First-principles data

ordered Hf₀.₅Zr₀.₅O₂ (P2₁/c, monoclinic) / r²SCAN / volume 12.7 Å³/atom
RbAgO (I4/mmm) / r²SCAN / formation energy -0.86 eV/atom
Ba2RhPd (P63/mmc) / rev-vdW-DF2 / formation energy -0.33 eV/atom
Nd₂Mg (Cmcm, orthorhombic) / r²SCAN+rVV10 / bulk modulus 38 GPa
V₁₂Ge₃Sb (Pmmm, orthorhombic) / GGA-PBEsol / formation energy -0.35 eV/atom
La₃VO₆ (Cmc2₁, orthorhombic) / Boltzmann equation in r²SCAN+U / share of the lattice thermal conductivity that is tunnelling between modes at 300 K by the Boltzmann equation in r2SCAN+U 15.45 % / mean width of the phonons, as a share of their frequency, at 300 K by the Boltzmann equation in r2SCAN+U 2.91 %
CaRhSi₂ (Cmcm, orthorhombic) / r²SCAN / highest vibration at Γ, without the longitudinal shift 430 cm⁻¹ / lowest optical vibration 32 cm⁻¹ / root-mean-square frequency of the vibrations 238.4 cm⁻¹
VIrBe₄ (F-43m, cubic), start: r²SCAN / G0W0 from r²SCAN / lifetime of electrons at 2 eV by G0W0 2.13 fs / inelastic mean free path of electrons at 2 eV by G0W0 1.1 nm / lifetime of holes at 2 eV by G0W0 10.1 fs / inelastic mean free path of holes at 2 eV by G0W0 2.6 nm / inelastic mean free path of electrons at 5 eV by G0W0 0.9 nm
Sc5Ge3 (P63/mcm), (0001) surface / r²SCAN / surface energy 1.36 J/m2
ordered Mg₀.₈Cd₀.₂Te (I-4, tetragonal), temperature: 300 / r²SCAN+rVV10 / lattice thermal conductivity along c at 300 K by the Boltzmann equation in r2SCAN 5.50 W/(m K)
CaSn2O5 (Pbam) / r²SCAN / density 5.62 g/cm³ / energy above competing phases 36 meV/atom / cohesive energy 5.08 eV/atom
HfSn₂O₄(100) slab (P4₂/mbc, tetragonal) / r²SCAN+rVV10 / surface energy 0.49 J/m2
ordered Ga₀.₈₇₅Al₀.₁₂₅Sb (F-43m, cubic) / r²SCAN+rVV10 / bulk modulus 56 GPa
BaY₂Si₂O₇F₂ (P-1, triclinic) / HSE06, with r²SCAN's spin-orbit correction / calculated band gap in the photodiode 6.93 eV
Ca₂LaRuO₆ (Pc, monoclinic), start: r²SCAN / G0W0 from r²SCAN / band gap by G0W0 from r2SCAN 2.65 eV / least direct gap within one spin by G0W0 from r2SCAN 2.67 eV / splitting of the conduction edge between the spins by G0W0 from r2SCAN 0.00 eV / splitting of the valence edge between the spins by G0W0 from r2SCAN 0.00 eV
Sr₂OTe (P4/nmm, tetragonal) / r²SCAN+rVV10 / bulk modulus 49 GPa
Cr₃Rh₇(110) slab (C2/m, monoclinic) / r²SCAN / surface energy 2.65 J/m2
RePd (P4/mmm, tetragonal) / r²SCAN / bulk modulus 300 GPa
LaCuOS (lanthanum copper oxysulfide) (P4/nmm, tetragonal), (101) face / r²SCAN+rVV10 / surface energy 0.98 J/m2
Mo₅Ge₃(110) slab (I4/mcm, tetragonal) / r²SCAN / surface energy 1.72 J/m2
bismite (bismuth(III) oxide), element: O, site: O2 / BSE on r²SCAN / depth of the O K edge's first peak under the conduction band by the Bethe-Salpeter equation -0.3 eV / linear dichroism of the O K edge 1.74 Mb
MgHf₄N₅ (I4/m, tetragonal) / r²SCAN / phonon-limited resistivity at 300 K 17.3 μΩ cm
LiSO₃Cl (lithium chlorosulfonate) (C2/m, monoclinic), (001) face / r²SCAN / ionization energy 8.06 eV
YTa7O19 (P-6c2) / r²SCAN with independent particles and HSE06's gap, at long wavelengths / long-wave birefringence by independent particles 0.060 / long-wave refractive index by independent particles 2.15